Relaxed structures from a DFT study of the reaction H2O(g) → OH* + H* (dissociative adsorption; OH goes to the Sn atom and H to the Ge atom) at neighbouring atoms of two dimers in one row (bare Ge and bare Sn) on clean Ge(001)-2×1

They can include metastable forms and reference structures, such as a clean host or a free molecule. Learned potentials proposed many of the starting structures, and made any amorphous part.

A slab (Ge111H34OSn), relaxed in r2SCAN+rVV10 with the first 64 atoms held:
147
Lattice="16.001 0 0 0 16.001 0 0 0 25" pbc="T T F"
H 2 0.829 6
H 6 0.829 6
H 10.001 0.829 6
H 14.001 0.829 6
H 2 3.171 6
H 6 3.171 6
H 10.001 3.171 6
H 14.001 3.171 6
H 2 4.829 6
H 6 4.829 6
H 10.001 4.829 6
H 14.001 4.829 6
H 2 7.171 6
H 6 7.171 6
H 10.001 7.171 6
H 14.001 7.171 6
H 2 8.83 6
H 6 8.83 6
H 10.001 8.83 6
H 14.001 8.83 6
H 2 11.172 6
H 6 11.172 6
H 10.001 11.172 6
H 14.001 11.172 6
H 2 12.83 6
H 6 12.83 6
H 10.001 12.83 6
H 14.001 12.83 6
H 2 15.172 6
H 6 15.172 6
H 10.001 15.172 6
H 14.001 15.172 6
Ge 2 2 7
Ge 6 2 7
Ge 10.001 2 7
Ge 14.001 2 7
Ge 2 6 7
Ge 6 6 7
Ge 10.001 6 7
Ge 14.001 6 7
Ge 2 10.001 7
Ge 6 10.001 7
Ge 10.001 10.001 7
Ge 14.001 10.001 7
Ge 2 14.001 7
Ge 6 14.001 7
Ge 10.001 14.001 7
Ge 14.001 14.001 7
Ge 0 2 8.414
Ge 4 2 8.414
Ge 8.001 2 8.414
Ge 12.001 2 8.414
Ge 0 6 8.414
Ge 4 6 8.414
Ge 8.001 6 8.414
Ge 12.001 6 8.414
Ge 0 10.001 8.414
Ge 4 10.001 8.414
Ge 8.001 10.001 8.414
Ge 12.001 10.001 8.414
Ge 0 14.001 8.414
Ge 4 14.001 8.414
Ge 8.001 14.001 8.414
Ge 12.001 14.001 8.414
Ge 4.047 0 9.815
Ge 7.967 -0.001 9.823
Ge 12.035 0.004 9.832
Ge 15.971 0.001 9.832
Ge 4.024 3.997 9.824
Ge 7.963 4.001 9.828
Ge 12.046 4 9.812
Ge 15.958 3.998 9.812
Ge 4.042 8 9.813
Ge 7.968 8.003 9.817
Ge 12.041 8 9.827
Ge 15.971 8.001 9.828
Ge 4.033 12.002 9.835
Ge 7.972 11.999 9.843
Ge 12.031 11.999 9.827
Ge 15.955 12.002 9.814
Ge 1.979 3.998 11.143
Ge 10.017 3.995 11.135
Ge 2.018 8.003 11.144
Ge 9.999 8.023 11.145
Ge 1.978 12.002 11.143
Ge 2.021 15.999 11.144
Ge 10.015 12.004 11.183
Ge 9.995 15.986 11.158
Ge 14.003 0 11.334
Ge 5.987 3.987 11.324
Ge 14.003 3.993 11.311
Ge 6.003 8.005 11.308
Ge 14.006 8.003 11.333
Ge 5.998 12.012 11.346
Ge 13.999 12.01 11.313
Ge 6.002 15.992 11.318
Ge 1.998 1.999 12.533
Ge 10.005 2.005 12.531
Ge 1.996 6.001 12.528
Ge 10.004 6.007 12.5
Ge 1.994 10.001 12.534
Ge 1.996 14.001 12.537
Ge 9.967 9.985 12.571
Ge 9.961 14.011 12.571
Ge 5.991 1.99 12.783
Ge 14 2.003 12.786
Ge 5.958 5.996 12.756
Ge 14.016 5.989 12.771
Ge 5.974 9.992 12.78
Ge 14 10.011 12.776
Ge 6.011 14.015 12.811
Ge 13.982 14.004 12.789
Ge 8.058 5.978 14.048
Ge 8.075 1.848 14.12
Ge 3.91 1.862 14.129
Ge 0.084 2.128 14.125
Ge 11.913 2.116 14.125
Ge 0.088 5.866 14.123
Ge 11.923 5.851 14.088
Ge 3.898 6.132 14.129
Ge 3.9 9.873 14.13
Ge 8.049 9.982 14.106
Ge 0.077 10.138 14.123
Ge 11.933 10.2 14.132
Ge 0.073 13.866 14.122
Ge 11.908 13.856 14.141
Ge 3.912 14.134 14.128
Ge 8.09 14.139 14.143
Ge 9.017 3.929 14.918
Ge 3.014 3.994 14.912
Ge 0.971 8.005 14.908
Ge 11.207 8.021 14.909
Ge 3.012 12.007 14.919
Ge 0.975 15.994 14.911
Ge 10.996 15.988 14.908
Ge 8.737 7.963 15.279
Sn 8.884 12.029 15.527
Ge 8.611 0.012 15.728
Ge 0.623 3.997 15.74
Ge 11.406 4.001 15.74
Ge 3.362 8.004 15.744
Ge 0.613 12.002 15.742
Ge 3.364 15.997 15.745
Ge 11.625 12.019 15.84
H 8.4 7.914 16.775
O 7.878 11.849 17.246
H 8.064 12.574 17.85
